DFT results

According to DFT-r2SCAN, a (10-10) slab of Zr6Ru6OsAl (#148) has a work function Φ of 3.91 eV.
According to DFT-r2SCAN, the (112) surface of Cs3W2Si2N8 (P-4m2) has a work function Φ of 3.79 eV.
According to DFT-r2SCAN, the (111) surface of Cu2NiAl (P4/mmm) (no spin) has a work function Φ of 4.86 eV.
At the DFT-r2SCAN level, a (110) slab of AlIr2O6 (#60) shows a work function Φ of 6.65 eV.
At the r2SCAN+rVV10 level, a (121) slab of Cu3Al (#59) shows a work function Φ of 4.84 eV.
According to DFT-PBEsol, a (10-10) slab of Ta4CN3 (#194) has a work function Φ of 4.83 eV.
According to DFT-r2SCAN, the (310) surface of Mg2Cu3Be (P4332) has a work function Φ of 4.00 eV.
According to DFT-r2SCAN, a (0001) slab of CaZr2N3 (#164) has a work function Φ of 3.25 eV.
According to DFT-r2SCAN, a (010) slab of AgTi2O5 (#63) has a work function Φ of 7.28 eV.
According to DFT-r2SCAN, a (02-21) slab of Ti4Fe3Co (#166) has a work function Φ of 3.64 eV.
According to DFT-r2SCAN, a (221) slab of A15 Mo3Ga (#223) has a work function Φ of 4.17 eV.
At the DFT-r2SCAN level, a (010) slab of Mo3Ni11C2 (#65) shows a work function Φ of 5.24 eV.
According to DFT-r2SCAN, the (001) surface of La2Zr3Ru2SnTe (P4/nmm) has a work function Φ of 3.26 eV.
At the r2SCAN+rVV10 level, a (203) slab of Pt2Cu (#62) shows a work function Φ of 5.50 eV.
At the DFT (LDA) level, a (0001) slab of RbTiO2 (#166) shows a work function Φ of 2.65 eV.
According to r2SCAN+rVV10, a (0001) slab of K2Br (#194) has a work function Φ of 2.93 eV.
According to DFT-r2SCAN, a (0001) slab of AcAl3 (#194) has a work function Φ of 3.22 eV.
According to DFT-PBEsol, a (105) slab of LuTi2N2 (#71) has a work function Φ of 3.01 eV.
According to DFT-r2SCAN, a (100) slab of Sc5Ir4Ga (#83) has a work function Φ of 3.56 eV.
According to DFT-r2SCAN, a (101) slab of Rb3Sc8S12 (#12) has a work function Φ of 2.75 eV.
According to DFT-r2SCAN, a (101) slab of Ta3Co3GaSiAs (#19) (no spin) has a work function Φ of 4.24 eV.
At the DFT-r2SCAN level, a (100) slab of MgZrAs2 (#141) shows a work function Φ of 4.71 eV.
According to DFT-r2SCAN, a (100) slab of LaNiGe3 (#107) (no spin) has a work function Φ of 3.84 eV.
At the r2SCAN+rVV10 level, a (101) slab of Ta2FeCoGeSb (#24) (no spin) shows a work function Φ of 4.22 eV.
According to DFT-r2SCAN, a (111) slab of Zr2Co5AlB2 (#127) has a work function Φ of 3.93 eV.
According to DFT-r2SCAN, a (001) slab of NiPb (#129) has a work function Φ of 3.97 eV.
At the DFT-r2SCAN level, a (110) slab of Rh2ZnGa (#225) shows a work function Φ of 4.75 eV.
According to DFT-r2SCAN, a (111) slab of Pt5SnSi (#123) has a work function Φ of 5.00 eV.
At the DFT-r2SCAN level, a (10-17) slab of Ti4CoBe3 (#166) shows a work function Φ of 3.86 eV.
At the DFT-r2SCAN level, a (0001) slab of V6Ag3C4 (#162) shows a work function Φ of 4.14 eV.
According to DFT-r2SCAN, the (023) surface of Hf4SiN2 (Cmcm) has a work function Φ of 3.52 eV.
At the DFT-r2SCAN level, a (110) slab of Mo3Sb (#223) shows a work function Φ of 4.39 eV.